Calculated properties

crystal  space group  functional  result
Pd₅Al₆  #71  r2SCAN  mean Bader basin volume (Pd) 23.8 Å³; mean Bader basin volume (Al) 7.5 Å³
barite-type CaSO₄  -  r2SCAN  mean Bader basin volume (Ca) 12.3 Å³; mean Bader basin volume (S) 3.2 Å³; mean Bader basin volume (O) 13.8 Å³
Cr₂Te₄O₁₁  #14  r²SCAN+U  mean Bader basin volume (Cr) 7.7 Å³; mean Bader basin volume (Te) 20.1 Å³; mean Bader basin volume (O) 14.7 Å³
MnFeCo₂  #123  r2SCAN  mean Bader basin volume (Mn) 10.6 Å³; mean Bader basin volume (Fe) 10.9 Å³; mean Bader basin volume (Co) 12.2 Å³